niobium boride NbB2 (P6/mmm), Rh diffusing interstitially | r²SCAN (remark: not checked against measurements; the ideal crystal is unstable in this method) | migration barrier within the (001) plane: 3.52 eV | upper bound on the barrier to 3D long-range migration, Em: 3.76 eV | solution energy at the highest saddle point, relative to bulk Rh: 9.39 eV | energy cost of the true interstitial over the most stable form, where it replaces a host atom on its site: 3.44 eV | Em for the direct interstitial mechanism, solute never residing on a host site: 0.14 eV
monolayer α-In2Se3-type GaInSe3 whose planes run Se, Ga, Se, In, Se from the bottom, geometry optimized from a polar guess, CN 4 metal at the bottom and CN 6 metal at the top | r²SCAN (remark: not checked against measurements) | VBM energy with the top-side vacuum level set to zero: -6.537 eV | CB edge position vs. top vacuum level: -5.729 eV
hafnium nitride HfN (Fm-3m), Os_N, Δμi ≤ 0 and vacancy E_f ≥ 0 as the only bounds on the rich limits, no limits from other compounds | r²SCAN (remark: not checked against measurements) | heat of solution of bulk osmium at the Hf-rich limit: 5.05 eV | heat of solution of bulk osmium at the N-rich limit: 5.94 eV
Ta (Im-3m), interstitial P, under 1 bar of P2, if no compound forms | PBEsol on rescaled r2SCAN geometries (remark: not checked against measurements; beyond the dilute limit, so only a formal value) | common logarithm of the equilibrium P-to-host atom ratio in solid solution at 100 °C: 3.4 | common logarithm of the equilibrium P-to-host atom ratio in solid solution at 400 °C: -0.1 | common logarithm of the equilibrium P-to-host atom ratio in solid solution at 800 °C: -1.7
2H-MoS2 (P63/mmc), Cl on S's site next to Ta on Mo's site, 2H polytype, at the measured lattice, charge 0, atom: Cl with 2 Mo at 2.47 Å, 1 Ta at 2.50 Å and 5 S at 3.17 to 3.19 Å, part of the defect | PBEsol ΔSCF on r2SCAN geometries (remark: such values missed their lab check, which had only other elements) | ΔEB(Cl 2p) relative to Cl_S (q = +1): -0.41 eV
step HCOOH* → HCO* + OH* on the (211) surface of iridium precovered with 1.6 (EtCp) per nm², slab area 1.82 × 10⁻¹⁴ cm² per cell | optB88-vdW//rev-vdW-DF2 (remark: not checked against measurements) | ΔEr (each adsorbed species calculated separately): -0.85 eV
the reaction AlH2(iPr-amd)* → AlH(iPr-amd)* + H* on Al-terminated Ni2Al3(10-11), iPr-amd: N,N'-diisopropylacetamidinate | r2SCAN+rVV10//rev-vdW-DF2 (remark: this method puts whole depositions too far uphill) | ΔEr (each adsorbed species calculated separately): -0.49 eV
wurtzite GaN (P63mc), S on N's site next to a vacancy of Ga, charge -1, spin 1/2, about C1 symmetry, nucleus: Ga with 3 N at 1.92 to 1.94 Å and 1 S at 2.27 Å, 5.27 Å from the atom with the most spin | r2SCAN on HSE06 geometries (remark: the isotropic part lacks core polarization; in a test radical the isotropic part was over 25% off the all-electron value) | Fermi contact term for ⁶⁹Ga: 11.7 MHz | b(⁶⁹Ga) (axial hf term, A∥ = a + 2b): 2.99 MHz
TiSi2(131) surface step CH3CH2CH2CH3(ad) → CH3CH2CH2CH2(ad) + H(ad) (Strukturbericht C54, Si/Ti-terminated, cell edges a < b < c) | optB88-vdW//rev-vdW-DF2 (remark: the same calculation in rev-vdW-DF2 missed its lab check; the barrier may be too low, as DFT didn't follow the whole path) | activation barrier relative to the adsorbed reactant: 0.86 eV | transition-state energy referenced to the vapour-phase reactant: 0.05 eV
gaseous Ni(MeCp), name: (methylcyclopentadienyl)nickel | binary-encounter-Bethe (BEB) theory on Hartree-Fock orbitals with an ωB97M-V threshold (remark: not checked against measurements) | total cross section for ionization by electron impact at 8 eV: 0.253 Å² | total cross section for ionization by electron impact at 10 eV: 1.11 Å² | total cross section for ionization by electron impact at 12 eV: 1.92 Å²
galena (PbS) (Fm-3m), As_i | DD-RSH-CAM (remark: a lower state may be missing; a further charge may be stable; this method missed its lab check) | lowest thermodynamically stable charge state: -1 e
tantalum aluminum carbide Ta2AlC (P63/mmc), vacancy-mediated Y diffusion, starting from an Y_Al–V_Al pair, whose minimum-energy arrangement puts Y on the Ta sublattice | optB86b-vdW on r2SCAN geometries (remark: not checked against measurements; the host rearranges differently round the pair and the lone vacancy) | solute–vacancy binding enthalpy at 0 K (positive when the pair is bound): 0.37 eV
ferroelectric LiNbO3 (R3c), Ag_Nb, using elemental reference phases for the atomic chemical potentials | HSE06 (remark: an unsure finite-size correction; a hybrid suits this metal reservoir poorly; not checked against measurements) | defect formation energy ΔHD,q (q = +6, EF = EV): 7.53 eV
monoclinic ZrO2 (P21/c), (V_O–Cl_O) defect complex, charge 0, spin 1/2, on the O site with 3 Zr at a mean 2.09 Å and the O site with 3 Zr at a mean 2.09 Å, about C1 symmetry, nucleus: Cl with 4 Zr at 2.42 to 3.11 Å and 2 O at 2.69 to 2.71 Å, part of the defect, 2.42 Å from the atom with the most spin | HSE06 (remark: the isotropic part lacks core polarization; in a test radical the isotropic part was over 25% off the all-electron value) | isotropic part of the ³⁵Cl hyperfine interaction: -2.15 MHz | b(³⁵Cl) (with A∥ = a + 2b): 1.60 MHz
Si, (Se_Si–Sb_Si) defect complex, charge 0, spin 1/2, about C3v symmetry, nucleus: Si with 4 Si at 2.36 Å, 5.8 Å from the atom with the most spin, mean of 6 alike | r2SCAN on HSE06 geometries (remark: probably depends on the cell's size) | spin-up minus spin-down electron count in the atom's Voronoi cell: 0.008 electrons
reaction Ni(CH2CHCH2)(Cp)* → Ni(CH2CHCH2)* + (Cp)* on Ni/Si-terminated NiSi(111) precovered with 7.8 Ni per nm², slab area 1.16 × 10⁻¹⁴ cm² per cell | r2SCAN+rVV10//rev-vdW-DF2 (remark: the same calculation in rev-vdW-DF2 missed its lab check on clean surfaces' barriers; the clean surface was searched harder than the layer; only an estimate, as no saddle converged; it binds differently on the clean surface; the clean surface's value is doubtful) | TS energy shift, covered minus clean surface, gas-referenced: -2.40 eV
MoOCl4* → MoOCl3* + Cl* over Si-terminated tetragonal MoSi2(112) in the presence of 6.5 CH3 per nm², slab area 1.24 × 10⁻¹⁴ cm² per cell | optB88-vdW//rev-vdW-DF2 (remark: the same calculation in rev-vdW-DF2 missed its lab check on clean surfaces' barriers; the layer has a lower arrangement that the search missed; the barrier may be too high, as the path starts above the reactants' lowest state; the surface itself rearranges; the layer rearranges into a higher form than its reference, and a lower one may exist; may include a further rebuilding of the surface) | TS energy shift, covered minus clean surface, gas-referenced: 1.72 eV
beta-Ga2O3, Na_Ga, Ga site type: 6 × O at mean 2.00 Å, spin polarization 1 μB at q = +1 and 0 μB at q = 0 | HISS (remark: the host also self-traps holes; such values missed their lab check) | vertical emission energy for radiative capture of a hole by the defect in charge state 0: 0.19 eV | E_opt (vertical), hole photoionization to the valence band from charge +1: 3.06 eV
bare monoclinic WO3(001), reaction AlMe3 → AlMe2* + Me* (dissociative adsorption), 1.08 nm² cell | r2SCAN+rVV10 (remark: not checked against measurements) | reaction energy ΔE, separated reactants → product: -0.76 eV
gas-phase reaction ZrCl3(OiPr) → ZrHCl3 + Me2CO | transition-state theory on CCSD(T)//PBE0-D3(BJ) (remark: not checked against measurements; the saddle lies below the separated products; a structure keeps a stray imaginary mode) | log10 of the high-pressure-limit rate constant in s⁻¹ at 400 °C: -2.0
amorphous In-Ga-O with In:Ga = 1:5, O atom (bonded to 3 Ga; 2.83 Å from the defect) at an O vacancy (charge +2; the missing O was bonded to 3 Ga; nearest metals Ga at 1.8 Å, Ga at 1.9 Å, Ga at 3.3 Å, Ga at 3.5 Å and Ga at 3.6 Å) | HSE06 on r2SCAN geometries (remark: such values missed their lab check; a learned potential made the glass; includes a lasting rearrangement of the glass) | ¹⁷O quadrupolar coupling constant C_Q: 5.00 MHz
ferroelectric orthorhombic HfO2, (Ta_Hf–La_Hf) defect complex, charge -3, spin 1/2, about C1 symmetry, nucleus: O with 1 Ta at 2.00 Å, 1 Hf at 2.04 Å and 1 La at 2.45 Å, 2.0 Å from the atom with the most spin | PBEsol on HSE06 geometries (remark: the electron may be partly the host's own) | isotropic ¹⁷O HFCC: 0.77 MHz | anisotropic ¹⁷O hyperfine coupling constant b (A∥ = a + 2b): -6.26 MHz | nuclear quadrupole coupling constant of ¹⁷O: 1.81 MHz | spin-up minus spin-down electron count in the atom's Voronoi cell: 0.060 electrons
scandium aluminum nitride ScAl7N8 (Cm), Nb_Sc, atomically ordered alloy, growth limit most favourable to defect formation, niobium and scandium chemical potentials of -0.39 and -1.62 eV, respectively, measured from the elements | r2SCAN with HSE06 band edges (remark: the host itself is unstable; the chemical potentials are unsure; not checked against measurements) | defect formation energy ΔHD,q (q = +2, EF = EV): -4.36 eV | defect formation energy ΔHD,q (q = +1, EF = EV): -1.18 eV | defect formation energy ΔHD,q (q = 0, EF = EV): 2.71 eV | defect formation energy ΔHD,q (q = -1, EF = EV): 7.86 eV | defect formation energy ΔHD,q (q = -2, EF = EV): 13.44 eV | formation energy for EF in the middle of the band gap: 0.98 eV
Cu(CH3N(CH3)CH2C(CH3)O)(dmap) adsorbed on Al/Cu-terminated θ-CuAl2(101), dmap: 1-dimethylamino-2-propoxide | rev-vdW-DF2 (remark: a bond is so stretched that an adsorbate may be little more than its pieces) | C-O bond length of the adsorbed species: 1.45 Å | Cu-N bond length of the adsorbed species: 2.17 Å | maximum C-N bond length within the adsorbate: 1.50 Å
interstitial C at the coincidence interface of Al3Sc(111) with N-terminated WC-type TaN(0001), 1 solute per 0.87 nm², 1:4 surface unit cell match, twist angle 0°, TaN strain -1.6% and -1.6% | r²SCAN (remark: this method missed its lab check; an idealized interface, with no sites tried inside the TaN; the conductor would break within itself first; the fracture surfaces are metastable) | Rice-Wang change in cleavage work per impurity atom (negative when embrittling), impurity left on the Al3Sc side of the cleaved interface: -0.59 eV | solute-induced change in the work of separation per unit area, with the solute left on the Al3Sc fracture surface: -0.11 J/m²
alpha-Al2O3 (R-3c), C on O's site next to F on O's site, charge -3, C1 symmetry, local vibrational mode: the highest of 2 | r²SCAN | fraction of the mode's kinetic energy localized on the defect's C atom: 0.81 | squared amplitude of the normalised mass-weighted eigenvector on one Al atom at a distance of 1.89 Å from the defect C: 0.06 | squared amplitude of the normalised mass-weighted eigenvector on one Al atom at a distance of 1.91 Å from the defect C: 0.02 | tilt of the defect C atom's oscillation direction away from the c-axis: 46 deg
cubic Y2O3, Sb_Y, Y site type: 6 × O at mean 2.28 Å, spin polarization 1 μB at q = -1 and 0 μB at q = -2 | HSE06 (remark: one charge is never the lowest (negative U); the host also self-traps holes; such barriers missed their lab check, and real ones can be far lower) | Marcus barrier for valence-band hole capture by the -2 charge state: 2.11 eV
solid Gd(C5Me5)2(C6H8N) (C6H8N has SMILES Cc1ccc(C)[n-]1), hypothetical molecular crystal built by substitution into the Y analogue's structure, P21/c, 4 f.u. per primitive cell | r2SCAN+rVV10//rev-vdW-DF2 (remark: the same calculation in rev-vdW-DF2 missed its lab check on differences between like compounds) | sublimation energy at 0 K without ZPE: 157.5 kJ mol⁻¹ | ΔH_subl at 298 K (est., static energy less 2RT): 152.5 kJ mol⁻¹
HCO adsorbed on the (0001) surface of Ru precovered with 1.3 chd per nm², 1.59 nm² cell, chd: 1,3-cyclohexadiene | rev-vdW-DF2 (remark: an adsorbed state may be short-lived; the search may have missed a lower arrangement of the layer) | nearest-neighbour C_ads–Ru_surf distance: 1.98 Å | nearest-neighbour O_ads–Ru_surf distance: 2.14 Å | C-H bond length of the adsorbed species: 1.11 Å | C-O bond length of the adsorbed species: 1.28 Å
substitutional S (for Sc) at the Al3Sc/wurtzite-AlN (111)/(000-1) coincidence interface, AlN N-terminated, 1 solute per 1.16 nm², 4:13 surface unit cell match, twist angle 13.9°, AlN strain 3.2% and 3.2% | PBEsol (remark: the same calculation in r2SCAN missed its lab check; an idealized interface, with no sites tried inside the AlN; the conductor would break within itself first; the fracture surfaces are metastable) | Rice-Wang change in cleavage work per impurity atom (negative when embrittling), impurity left on the Al3Sc side of the cleaved interface: -1.13 eV
a-In–Ga–Zn–O with cation ratio In:Ga:Zn = 3:1:1, In atom (bonded to 6 O; 3.73 Å from the defect) at an O vacancy holding two H (charge 0; as two H on metals; the missing O was bonded to 1 In and 2 Ga; nearest metals Ga at 2.0 Å, Ga at 2.2 Å, In at 2.7 Å, In at 3.4 Å and In at 3.6 Å) | LAK on r2SCAN geometries (remark: such values missed their lab check, which had only other elements; a learned potential made the glass) | C_Q (e²qQ/h) of ¹¹⁵In: -216 MHz
reaction RhO(Cp)* → RhO* + (Cp)* on Rh(100) | harmonic transition-state theory on rev-vdW-DF2 (remark: this method missed its lab check on barriers) | log10 of the site-normalized backward rate constant in s⁻¹ at unit coverages, 300 °C: 4.9